First-principles data

HSE06 gives trigonal Y2Rh3PdIn2 (space group P3m1) a DOS within ~0.4 eV of EF of 0.445 states/eV per atom.

LDA predicts that tetragonal IrAgCu6 (space group P4/mmm) has a DOS within ~0.4 eV of EF of 0.595 states/eV per atom.

r2SCAN+rVV10 predicts that a P-on-N substitution in antiperovskite Cr3GaN (space group Pm-3m) (1 in 8) has a DOS within ~0.4 eV of EF of 0.967 states/eV per atom.

optB88-vdW gives a Li-on-Si substitution in hexagonal yttrium disilicide (1 in 16) a DOS within ~0.4 eV of EF of 0.459 states/eV per atom.

r2SCAN predicts that a neutral Al-site vacancy (site 2 of 3) in orthorhombic Ti2Cu3Al3 (space group Pmmm) (32-atom cell) has a DOS within ~0.4 eV of EF of 0.700 states/eV per atom.

PBEsol gives MgPt8 (space group I4/mmm) a DOS within ~0.4 eV of EF of 1.008 states/eV per atom.

r2SCAN predicts that a P-on-C substitution in hexagonal Hf4C2AsTe (space group P-6m2) (1 in 8) has a DOS within ~0.4 eV of EF of 0.260 states/eV per atom.

HSE06+D3(BJ) gives a Ga-on-Sn substitution (site 3 of 3) in trigonal NbSn3S7Se (space group P3m1) (1 in 9) a DOS within ~0.4 eV of EF of 0.273 states/eV per atom.